With r2SCAN+rVV10, we obtain for VPt8 intermetallic (I4/mmm, no. 139) a shear modulus G of 95 GPa and a tensile modulus of 256 GPa.
Calculations on Hf5Te4 (I4/m) with r2SCAN meta-GGA yield a shear modulus G of 37 GPa and a tensile modulus of 98 GPa.
With r2SCAN+rVV10, we obtain for the sodium thorium selenide Na2ThSe3 (C2/m, no. 12) a shear modulus G of 22 GPa and a tensile modulus of 54 GPa.
With DFT (PBEsol), we obtain for the hafnium titanium germanide Hf3Ti2Ge3 (P6_3/mcm, no. 193) a shear modulus G of 90 GPa and a tensile modulus of 224 GPa.
Calculations on ZrLi2TeO6 (R3, no. 146) with r2SCAN+rVV10 yield a shear modulus G of 98 GPa and a tensile modulus of 238 GPa.
Calculations on Zr2Co2Ga intermetallic (Immm, no. 71) with r2SCAN meta-GGA yield a shear modulus G of 55 GPa and a tensile modulus of 146 GPa.
With r2SCAN meta-GGA, we obtain for GdZnGa (P63/mmc) a shear modulus G of 55 GPa and a tensile modulus of 133 GPa.
Calculations on the lutetium scandium nitride LuScN2 (R-3m, no. 166) with r2SCAN meta-GGA yield a shear modulus G of 158 GPa and a tensile modulus of 375 GPa.
With r2SCAN meta-GGA, we obtain for the lithium terbium selenide LiTbSe2 (R-3m, no. 166) a shear modulus G of 27 GPa and a tensile modulus of 67 GPa.
Calculations on SrNiIr intermetallic (Imma, no. 74) with r2SCAN meta-GGA yield a shear modulus G of 47 GPa and a tensile modulus of 125 GPa.
Calculations on V3Mn2AgCa2O12 (I4_1/acd, no. 142) with r2SCAN+U yield a shear modulus G of 43 GPa and a tensile modulus of 114 GPa.
Calculations on the ruthenium iridium arsenide RuIr8As23 (Pm, no. 6) with r2SCAN meta-GGA yield a shear modulus G of 88 GPa and a tensile modulus of 219 GPa.